{"compound": "a-InGaZnO4 at a low density of 5.53 g/cm³", "system": "In atom (with a share of the trapped electrons; neighbours O at 2.07 and 2.21 Å; nearest metal Ga at 2.78 Å; 3.59 Å from the defect) at interstitial H (charge -1; as a hydroxyl; nearest metals In at 2.6 Å, Ga at 2.6 Å, Ga at 3.1 Å, In at 3.3 Å and Ga at 3.4 Å)", "method": "LAK on r2SCAN geometries", "remark": "such values missed their lab check, which had only other elements; a learned potential made the glass; metals trap two of the electrons, and in HSE06 such forms are almost never as stable as charge +1", "¹¹⁵In NMR quadrupolar coupling parameter C_Q [MHz]": -575, "asymmetry η_Q of the quadrupole coupling tensor": 0.82}